Calculated properties

zinc at the coincidence-lattice interface of molybdenum (110) with the nitrogen-terminated (111) face of TiN, lowest-energy site, one solute atom per 0.98 nm², 14:13 surface unit cell match, twist angle 0.8°, TiN strain 0.2% and -2.7% / r2SCAN meta-GGA (remark: an idealized interface, with no sites tried inside the TiN) / shortest Zn-Mo distance from the solute: 2.68 Å / Bader charge of the Zn solute: -0.20 e / Voronoi volume of the Zn solute: 16.3 Å³